Calculated properties

## bare monoclinic-phase HfO<sub>2</sub> (001) substrate, surface Hf atom (bonded to 6 O and H; 1.2 Å below the adsorbate-free surface's top heavy atom) beside intact adsorbed SiH4, coverage 0.95 per nm²
PBEsol ΔSCF on r2SCAN+rVV10 geometries results
remark: its lab check passed, but had no case like this; the surface is metastable, as it has a lower form; at best metastable, as a reacted form is lower; a bond of the surface opens; less sure for a transition metal in a compound
Hf 4f7/2 core-level shift with respect to the substrate line: 0.08 eV

## V<sub>2</sub>N (divanadium nitride) (P-31m), O bound to the V vacancy, O next to 5 V and 2 N, including the vacancy's formation, O taken from O2 gas, removed V referred to the pure element
RPBE on rescaled r2SCAN geometries results
remark: not checked against measurements
energy of solution ΔE<sub>sol</sub> (ZPE not included): -0.23 eV
solution energy including r2SCAN zero-point energy: -0.18 eV

## GaN (gallium nitride), Li replacing Ga neighboring Ge replacing Ga, charge 0, spin 1/2, about Cs symmetry
hybrid DFT (HSE06) results
total net spin on gallium atoms: -0.02 electrons
total net spin on germanium atoms: 0.00 electrons
total net spin on lithium atoms: 0.02 electrons
total net spin on nitrogen atoms: 1.00 electrons

## β-Si3N4 (P63/m), Tc on Si's site, charge +2, spin 1/2, about Cs symmetry, nucleus: Si with 4 N at 1.71 to 1.79 Å, 3.16 Å from the atom with the most spin
DD-PBE0 on HSE06 geometries results
remark: the isotropic part lacks core polarization
isotropic part of the ²⁹Si hyperfine tensor: -8.66 MHz
²⁹Si dipolar hyperfine coupling T (A∥ = a<sub>iso</sub> + 2T): -1.65 MHz